Computed values

formula & space group & case & functional & remark & result \\
\hline
antipolar orthorhombic (Pbca) ZrO2 with Lu on 6.25% of the cation sites and compensating vacancies on 1.56% of the O sites & - & clamped to the polar phase's (001) plane at +2% biaxial strain, in its own lowest orientation, one quasi-random Zr30Lu2O63 cell & DFT (PBEsol) & not checked against measurements & energy above the polar Pca2_1 film -16.9 meV per formula unit \\
hydroxylated hexagonal La2O3(0001), with 10.0 OH per nm² & - & O atom (bonded to Mo) of intact adsorbed MoO2Cl2, coverage 0.83 per nm² & r2SCAN ΔSCF on r2SCAN+rVV10 geometries & its lab check passed, but had no case like this; one of several forms of this termination; the surface is metastable, as it has a lower form; partly dissociated, with a bond stretched by over 18%; a bond of the surface opens; a little less sure, as it converged slowly & O 1s core ionization energy (relative to the vacuum level of the surface with no adsorbate, calibrated using one experimental peak) 534.27 eV \\
the aqueous cleavage of the Ge-O bond of Ge(OH)3-OH by water & - & 3 further explicit waters, in pure water, associative path & PBE0-D3(BJ)/SMD//B3LYP-D4 & this method missed its lab check; the change with temperature is unreliable & log10 of the per-bond transition state theory rate in s⁻¹ at 80 °C in pure H2O 2.8; log10 of the per-bond transition state theory rate in s⁻¹ at 160 °C in pure H2O 2.9 \\
gas-phase ion-pair formation e⁻ + PdCpH → PdCp⁺ + H⁻ + e⁻ & - & - & r2SCAN-D4//ωB97X-D3(BJ) & not checked against measurements & thermodynamic threshold energy at 0 K 8.67 eV \\
Ge4SeS3 & P-1 & Se-site Br, alloy with an ordered atomic arrangement & DD-RSH-CAM & this charge state isn't settled & d_min(Br–Ge), q = -1 2.53 Å; Br dopant offset from the lattice site at q = -1 0.09 Å \\
a-Al2O3 on a-SiO2 & - & Al atom (bonded to 2 H at 1.75 to 1.87 Å and 4 O at 1.84 to 1.91 Å; bonded to the added H; 0.3 Å into the amorphous Al2O3 from the interface) at an O vacancy with added 2 H (charge 0; 1.3 Å into the amorphous Al2O3 from the interface) in a stack & r2SCAN ΔSCF on HSE06 geometries & atoms' shifts narrowly missed their lab check; one small model of the interface; the frozen core made Al's shifts 12% off in test molecules & Al 2p CLS vs. the same atom with the defect absent -0.01 eV \\
O_i near the a-ZrO2/a-Al2O3 interface & - & amorphous ZrO2 layer, 3.2 Å away from interface 2, bonded to 2 oxygen when the charge is +2 and to 3 zirconium when it is -2 & hybrid DFT (HSE06) & one site in one model; its depth differs with its charge & net magnetic moment (spin only) in charge state +2 0.00 μB; O–O bond length, the shortest bond of the O atom, in charge state +2 1.395 Å; IAO-based partial atomic charge on O at total charge +2 -0.02 e \\
α-quartz GeO2 & P3121 & F on O's site next to Si on Ge's site, charge +1, C1 symmetry, local vibrational mode: the 6th highest of 9, in a phonon gap & DFT (r2SCAN) & its lab check passed, but had no case like this & ν_harm 412 cm-1; harmonic frequency with the defect's ²⁸Si replaced by ³⁰Si 411 cm-1 \\
bare Rh(111) & - & I atom (bonded to Ti, and to 2 Rh of the surface) of intact adsorbed TiI4, coverage 1.01 per nm² & r2SCAN ΔSCF on r2SCAN+rVV10 geometries & its lab check passed, but had no case like this; partly dissociated, with a bond stretched by over 18%; at best metastable, as a reacted form is lower & I 3d5/2 binding energy (referenced to the Fermi level, calibrated to one measured line) 619.82 eV \\
amorphous In-Ga-Zn-O (In:Ga:Zn = 3:2:1) & - & O atom (neighbours Ga at 1.85 Å (which has 4 O), In at 2.05 Å (5 O), In at 2.12 Å (6 O)), pristine structure from quench run 4, 1 eV line broadening, absolute energy scale set by the measured peak of ZnO & r2SCAN with a full core hole & not checked against measurements; a learned potential made the glass & maximum cross-section σ_max of the 1st of 2 O K-edge absorption peaks 0.88 Mb; absolute height of the 2nd of 2 peaks in the oxygen K-edge absorption spectrum 0.88 Mb \\
the reaction SiH4* + F* → SiH3* + HF* on Si-terminated PtSi(011) (axes b < a < c) precovered with 5.1 F per nm² & - & 1.58 nm² cell & optB88-vdW//rev-vdW-DF2 & the same calculation in rev-vdW-DF2 missed its lab check on clean surfaces' barriers; the barrier may be too high, as the path starts above the reactants' lowest state & reverse reaction barrier with respect to separately adsorbed products 1.46 eV; TS energy shift, covered minus clean surface, gas-referenced 0.91 eV \\
Hf0.5Zr0.5O2 (orthorhombic, Pca21, polar) with 6.25% of the anions replaced by Se & - & σ = 0, Hf16Zr16O60Se4 SQS (one configuration), homogeneous P reversal through Pbcm, O anions traversing the metal planes & DFT (PBEsol) & the same calculation in r2SCAN+rVV10 missed its lab check; real films switch at far lower fields & Ec (intrinsic, max. path slope, forward) 7.9 MV/cm; intrinsic coercive field from max. dE/dP along the path, backward switching 7.0 MV/cm \\